First-principles data

With r²SCAN on HSE06 geometries, we obtain for the point defect Pt_{Zr} in monoclinic ZrO2 (charge +2, spin 1, about C1 symmetry, nucleus: Zr with 7 O at 2.05 to 2.28 Å, 3.72 Å from the atom with the most spin) (remark: hardly checked against measurements for such a metal; a lower, rearranged state exists; the isotropic part lacks core polarization; in a test radical the isotropic part was over 25% off the all-electron value) an axial ⁹¹Zr hyperfine coupling b (A∥ = a + 2b) of -1.30 MHz.